First-principles data

compound	space group	theory	result	measured
InGaAlN3	Cm, no. 8	SevenNet-0 (machine-learned potential)	Θ_D (elastic) 546.1 K	-
wurtzite CdS	P63mc	DFT (PBEsol)	Θ_D (elastic) 218.7 K	Debye temperature 219 K
AlNbO4	I41/a, no. 88	DFT (PBE)	Θ_D (elastic) 522.5 K; directionally averaged hole effective mass (harmonic mean) 1.046 mₑ	-
MoCoSi	F-43m, no. 216	DFT (PBEsol)	Θ_D (elastic) 485.4 K	-
w-AlN	-	r2SCAN meta-GGA	Θ_D (elastic) 963.5 K	Debye temperature 1000 K (calorimetric, Debye fit to Cp over wide temperature range)
InBP2	R3m, no. 160	r2SCAN meta-GGA	Θ_D (elastic) 436.0 K	-
bcc Fe	Im-3m	DFT (PBEsol)	Θ_D (elastic) 520.8 K	Debye temperature 453 K (calorimetric, heat capacity Debye fit)
SnSi3C2Ge2	Cmm2	GFN1-xTB (tight binding)	Θ_D (elastic) 419.0 K	-